vacant O site in amorphous Ga–Zn oxide (Ga:Zn = 5:1), E_F at CBM, ½O2 as reference state, 174-atom structure no. 7
functional: HISS
remark: a learned potential made the glass; not checked against measurements; the highest saddle's energy is only estimated
formation plus migration energy for long-range diffusion, from the lowest-energy site, charge state +2: 6.13 eV